First-principles data

When CdC7H2O6·3H2O (#1) is calculated with r²SCAN with spin–orbit coupling, the valence-band spin splitting Δ_v is 0.00 meV and the conduction-band spin splitting is 0.00 meV.
When Ca4LaAg2 (#11) is calculated with DFT-r2SCAN, the enthalpy of formation is -0.11 eV atom⁻¹.
We ran DFT-r2SCAN on CaCuF6 (#166) and found that its Cu magnetic moment is 0.67 μ_B and its F magnetic moment is 0.05 μ_B.
We ran DFT-r2SCAN on CsNbO(SO4)2 (Pnma) and found that its ΔE(VB1–VB2) is 0.00 eV.
We ran r²SCAN+U on Li2MgMnF6 (R3) and found that its magnetization is 0.56 T.
When LaAlSn (P-6m2) is calculated with DFT-r2SCAN, the average partial charge on lanthanum by Bader partitioning is 1.34 e, the average partial charge on aluminum by Bader partitioning is 0.65 e and the average partial charge on tin by Bader partitioning is -1.99 e.
When YBi2O4Br (#123) is calculated with DFT-r2SCAN, the ratio of bulk to shear moduli (K/G) is 1.79, the longitudinal wave speed c_L is 4.10 km/s, the shear sound velocity is 2.32 km/s, the average speed of sound is 2.58 km/s, the θ_Debye is 296 K and the minimum lattice contribution to the thermal conductivity is 0.72 W m⁻¹ K⁻¹.
We ran r²SCAN+rVV10 on K2SnSb2Se6 (P-3) and found that its ΔE_hull is 8 meV atom⁻¹, its cohesive energy (E_coh) is 3.17 eV atom⁻¹, its ρ_calc is 4.56 g/cm3 and its spin-orbit-corrected formation energy per atom is -0.705 eV atom⁻¹.
We ran DFT-r2SCAN on MgRuZn (#74) and found that its absorptive part ε_2 of the interband dielectric function averaged from 800 to 2500 nm is 26.
When La2Pd4Sn3Sb (P-4m2) is calculated with DFT-r2SCAN, the number of 5d electrons per lanthanum atom in filled states is 2.0, the lanthanum 5d band centre (filled states only, Fermi level at zero) is -2.23 eV, the number of 4f electrons per lanthanum atom in filled states is 0.2, the lanthanum 4f band centre (filled states only, Fermi level at zero) is -1.69 eV, the number of 4d electrons per palladium atom in filled states is 9.3 and the palladium 4d band centre (filled states only, Fermi level at zero) is -3.40 eV.
When RbSrI2Cl (P4/mmm) is calculated with r²SCAN+rVV10 shifted to the HSE06 gap, the n_o(589 nm) is 1.77 and the refractive index at 589 nm for light polarized along c is 1.72.
We ran DFT-r2SCAN on SrAgGa3 (I4mm) and found that its ε_1 at 633 nm is -14 and its dielectric loss factor ε″ at 633 nm wavelength is 13.